{"compound": "amorphous 5:1:6 indium-gallium-zinc oxide", "system": "Zn atom (bonded to 4 O; 2.44 Å from the defect) at interstitial H (charge +1; as a hydroxyl; nearest metals Zn at 2.4 Å, Ga at 2.6 Å, Zn at 2.6 Å, Zn at 2.7 Å and In at 2.8 Å)", "method": "LAK on r²SCAN geometries", "remark": "such values missed their lab check; a learned potential made the glass; the sign means little, as η is near 1", "zinc-67 quadrupolar coupling C_Q [MHz]": -12.2}
{"compound": "amorphous Ga-Zn-O with Ga:Zn = 1:5", "system": "Zn atom (bonded to 4 O; 3.65 Å from the defect) at interstitial H (charge -1; as H on metal; nearest metals Zn at 1.7 Å, Ga at 1.8 Å, Zn at 2.2 Å, Zn at 3.0 Å and Zn at 3.1 Å)", "method": "HSE06 on r²SCAN geometries", "remark": "such values missed their lab check; a learned potential made the glass; usually not the lowest form at this charge", "zinc-67 quadrupolar coupling C_Q [MHz]": 25.8}
{"compound": "amorphous Ga-Zn-O with Ga:Zn = 1:1", "system": "Zn atom (neighbours O at 1.89, 1.92, 2.06 and 2.48 Å; nearest metal Ga at 2.90 Å; 3.07 Å from the defect) at an O vacancy (charge +2; the missing O was bonded to 1 Ga and 3 Zn; nearest metals Ga at 2.2 Å, Zn at 2.7 Å, Zn at 2.8 Å, Zn at 2.8 Å and Zn at 3.1 Å)", "method": "LAK on r²SCAN geometries", "remark": "such values missed their lab check; a learned potential made the glass; includes a lasting rearrangement of the glass", "zinc-67 quadrupolar coupling C_Q [MHz]": 35.1, "quadrupolar asymmetry": 0.83}
{"compound": "amorphous In-Zn-O with In:Zn = 1:2", "system": "Zn atom (bonded to 4 O; 3.70 Å from the defect) at an O vacancy with one H 3.9 Å away (charge -1; as H on metal; the missing O was bonded to 1 In and 3 Zn; the metals nearest to the vacant site are In at 1.7 Å, Zn at 1.8 Å, In at 2.4 Å, In at 2.5 Å and Zn at 3.2 Å)", "method": "HSE06 on r²SCAN geometries", "remark": "such values missed their lab check; a learned potential made the glass; it may ionize in a larger cell; metals trap two of the electrons, and in HSE06 such forms are almost never as stable as charge +1; includes a lasting rearrangement of the glass; the sign means little, as η is near 1", "zinc-67 quadrupolar coupling C_Q [MHz]": -17.3}